(OH + H)/Si(100)-(2×1) at one pair per dimer with all OH along the same edge of the row, reaction O-H* + BCl3 → O-BCl2* + HCl (first ligand exchange), 1.18 nm² cell by transition-state theory on HSE06-D3(BJ)//r2SCAN+rVV10 with a CCSD(T) cluster correction (remark: r2SCAN+rVV10 missed its lab check on barriers) -> log_10 r for barrier crossing from the gas phase (r in s⁻¹ per unoccupied site, p = 1 Torr, T = 200 °C) 0.3, log_10 r for barrier crossing from the gas phase (r in s⁻¹ per unoccupied site, p = 1 Torr, T = 300 °C) 0.4, log_10 r for barrier crossing from the gas phase (r in s⁻¹ per unoccupied site, p = 1 Torr, T = 400 °C) 0.5, lg(k/s⁻¹) for passage over the barrier from the adsorbed state at 100 °C -1.4, lg(k/s⁻¹) for passage over the barrier from the adsorbed state at 200 °C 1.7, lg(k/s⁻¹) for passage over the barrier from the adsorbed state at 300 °C 3.7
β-Si₃N₄ (0001) slab with 6.0 surface NH₂ and 6.0 surface NH per square nanometer, etch step (*N)SiF3 + HCOOH(g) → *NH + SiF3(OCHO)(g) (HCOOH breaking the last Si-N back bond; once the site has reacted with 2 HF), 1.50 nm² cell by transition-state theory on rev-vdW-DF2//r2SCAN+rVV10 (remark: r2SCAN+rVV10 missed its lab check on barriers) -> log10 of the pseudo-first-order rate constant in s⁻¹ per free site, from the gas at 1 Torr and 25 °C -2.8, log10 of the pseudo-first-order rate constant in s⁻¹ per free site, from the gas at 1 Torr and 250 °C -1.6, log10 of the pseudo-first-order rate constant in s⁻¹ per free site, from the gas at 1 Torr and 600 °C -0.8, lg(k/s⁻¹) at 25 °C, reactant already adsorbed -2.4, lg(k/s⁻¹) at 250 °C, reactant already adsorbed 3.4, lg(k/s⁻¹) at 600 °C, reactant already adsorbed 6.5
alpha-AlF₃ (011̄2), 5-fold coordinated site, ligand transfer F* + BCl3 → Cl* + BFCl2, which hands Cl to a top Al atom (originally bonded to 5 F), 1.92 nm² cell by transition-state theory on HSE06-D3(BJ)//r2SCAN+rVV10 (remark: r2SCAN+rVV10 missed its lab check on barriers; a lower path may exist; the products lie above the transition state; the saddle may be that of another motion) -> log10 of the pseudo-first-order rate constant in s⁻¹ per free site, from the gas at 1 Torr and 250 °C 4.4, log10 of the pseudo-first-order rate constant in s⁻¹ per free site, from the gas at 1 Torr and 350 °C 3.8, lg(k/s⁻¹) at 150 °C, reactant already adsorbed 6.8, lg(k/s⁻¹) at 250 °C, reactant already adsorbed 8.0, lg(k/s⁻¹) at 350 °C, reactant already adsorbed 8.8
alpha-cristobalite SiO₂ (101) surface bearing 4.9 F per square nanometre, etch step (*O)SiF3 + CH3F(g) → *OCH3 + SiF4(g) (CH3F breaking the last Si-O back bond; once the site has reacted with 2 HF), 1.63 nm² cell by transition-state theory on ωB97M-V//r2SCAN+rVV10 (remark: r2SCAN+rVV10 missed its lab check on barriers) -> log10 of the pseudo-first-order rate constant in s⁻¹ per free site, from the gas at 1 Torr and 25 °C -41.1, log10 of the pseudo-first-order rate constant in s⁻¹ per free site, from the gas at 1 Torr and 250 °C -22.9, log10 of the pseudo-first-order rate constant in s⁻¹ per free site, from the gas at 1 Torr and 600 °C -13.0, lg(k/s⁻¹) at 25 °C, reactant already adsorbed -36.9, lg(k/s⁻¹) at 250 °C, reactant already adsorbed -16.2, lg(k/s⁻¹) at 600 °C, reactant already adsorbed -5.1
amorphous HfO₂ with 6.7 F/nm², ligand transfer F* + BCl3 → Cl* + BFCl2, which hands Cl to a top Hf atom (originally bonded to 5 F and 1 O), 1.19 nm² cell by transition-state theory on RPBE//r2SCAN+rVV10 (remark: r2SCAN+rVV10 missed its lab check on barriers; a higher saddle may lie on the way; a lower path may exist; much of the barrier may be the way back from a partly reacted state; one patch of a glass that a learned potential made; the barrier may be largely the molecule's release from another site; the surface is metastable, as it has a lower form) -> log10 of the pseudo-first-order rate constant in s⁻¹ per free site, from the gas at 1 Torr and 150 °C -5.8, log10 of the pseudo-first-order rate constant in s⁻¹ per free site, from the gas at 1 Torr and 250 °C -4.4, log10 of the pseudo-first-order rate constant in s⁻¹ per free site, from the gas at 1 Torr and 350 °C -3.4
Cl-covered Si0.5Ge0.5(001)-2×1, strained to the lattice of Si (−2.0%), reaction SiCl2(g) + Cl* → SiCl3* (insertion in a surface bond) at a surface Si atom, 2.36 nm² cell by transition-state theory on ωB97M-V//r2SCAN+rVV10 with a CCSD(T) cluster correction (remark: not checked against measurements; one random arrangement of the alloy) -> lg(r/s⁻¹) per free surface site, gas → TS, 1 Torr, 400 °C -1.3, lg(r/s⁻¹) per free surface site, gas → TS, 1 Torr, 600 °C -0.7, lg(r/s⁻¹) per free surface site, gas → TS, 1 Torr, 800 °C -0.3, lg(r/s⁻¹) per free surface site, gas → TS, 1 Torr, 1000 °C 0.1, common logarithm of the rate constant in s⁻¹ for the adsorbed reactant to cross the barrier at 400 °C 7.4, common logarithm of the rate constant in s⁻¹ for the adsorbed reactant to cross the barrier at 600 °C 8.4
otherwise H-terminated Si₀.₇₅Ge₀.₂₅(001)-(2×1), reaction SiH2Cl2(g) → SiH2Cl* + Cl* (dissociative adsorption) at the two atoms of one dimer (bare Si and bare Si), 2.41 nm² cell by transition-state theory on HSE06-D3(BJ)//r2SCAN+rVV10 (remark: r2SCAN+rVV10 missed its lab check on barriers; one random arrangement of the alloy) -> lg(r/s⁻¹) per free surface site, gas → TS, 1 Torr, 400 °C 4.3, lg(r/s⁻¹) per free surface site, gas → TS, 1 Torr, 600 °C 3.7, lg(r/s⁻¹) per free surface site, gas → TS, 1 Torr, 800 °C 3.3, lg(r/s⁻¹) per free surface site, gas → TS, 1 Torr, 1000 °C 3.1
otherwise H-covered 4H-SiC(0001) with bilayer steps, reaction SiH2(g) + CH3* → CH2(SiH3)* (insertion in a surface bond) at a surface C atom at a step's edge, a neighbouring C bears H, 2.62 nm² cell by transition-state theory on RPBE//r2SCAN+rVV10 (remark: not checked against measurements; a structure isn't fully relaxed) -> lg(r/s⁻¹) per free surface site, gas → TS, 1 Torr, 1100 °C -0.3, lg(r/s⁻¹) per free surface site, gas → TS, 1 Torr, 1350 °C 0.2, lg(r/s⁻¹) per free surface site, gas → TS, 1 Torr, 1600 °C 0.7
clean Al(111) surface, etch step NF3(g) → F (on 1 Al) + NF2 (on 2 Al) (NF3 breaking its N-F bond), 1.10 nm² cell by transition-state theory on RPBE//r2SCAN+rVV10 (remark: not checked against measurements) -> log10 of the pseudo-first-order rate constant in s⁻¹ per free site, from the gas at 1 Torr and 25 °C 0.6, log10 of the pseudo-first-order rate constant in s⁻¹ per free site, from the gas at 1 Torr and 250 °C 1.9, log10 of the pseudo-first-order rate constant in s⁻¹ per free site, from the gas at 1 Torr and 600 °C 2.8
hydroxylated monoclinic ZrO2(001), with 7.5 bridging OH per nm², reaction O-H* + MoO2Cl2 → O-MoO2Cl* + HCl (first ligand exchange), 1.07 nm² cell by transition-state theory on rev-vdW-DF2//r2SCAN+rVV10 (remark: r2SCAN+rVV10 missed its lab check on barriers) -> lg(r/s⁻¹) per free surface site, gas → TS, 1 Torr, 400 °C 1.8, common logarithm of the rate constant in s⁻¹ for the adsorbed reactant to cross the barrier at 100 °C -6.1, common logarithm of the rate constant in s⁻¹ for the adsorbed reactant to cross the barrier at 200 °C -1.8, common logarithm of the rate constant in s⁻¹ for the adsorbed reactant to cross the barrier at 300 °C 1.0, common logarithm of the rate constant in s⁻¹ for the adsorbed reactant to cross the barrier at 400 °C 2.9
clean Ge(001)-(2×1), reaction SiH4(g) → SiH3* + H* (dissociative adsorption; SiH3 goes to the Sn atom and H to the Ge atom) at neighbouring atoms of two dimers in one row (bare Ge and bare Sn), 2.56 nm² cell by transition-state theory on rev-vdW-DF2//r2SCAN+rVV10 (remark: r2SCAN+rVV10 missed its lab check on barriers) -> lg(r/s⁻¹) per free surface site, gas → TS, 1 Torr, 300 °C -1.4, lg(r/s⁻¹) per free surface site, gas → TS, 1 Torr, 400 °C -0.8, lg(r/s⁻¹) per free surface site, gas → TS, 1 Torr, 500 °C -0.3, common logarithm of the rate constant in s⁻¹ for the adsorbed reactant to cross the barrier at 300 °C 5.9, common logarithm of the rate constant in s⁻¹ for the adsorbed reactant to cross the barrier at 400 °C 6.8, common logarithm of the rate constant in s⁻¹ for the adsorbed reactant to cross the barrier at 500 °C 7.4
clean GaN(0001)-2×2 with Ga adatoms, reaction SiH4(g) → SiH3* + H* (dissociative adsorption; SiH3 goes to the Ga adatom and H to the Ga rest atom) at an adatom and the nearest rest atom (bare Ga and bare Ga), 1.05 nm² cell by transition-state theory on ωB97M-V//r2SCAN+rVV10 (remark: r2SCAN+rVV10 missed its lab check on barriers; other bonds change too) -> lg(r/s⁻¹) per free surface site, gas → TS, 1 Torr, 700 °C 3.4, lg(r/s⁻¹) per free surface site, gas → TS, 1 Torr, 900 °C 3.4, lg(r/s⁻¹) per free surface site, gas → TS, 1 Torr, 1100 °C 3.4, common logarithm of the rate constant in s⁻¹ for the adsorbed reactant to cross the barrier at 700 °C 9.7, common logarithm of the rate constant in s⁻¹ for the adsorbed reactant to cross the barrier at 900 °C 10.1, common logarithm of the rate constant in s⁻¹ for the adsorbed reactant to cross the barrier at 1100 °C 10.4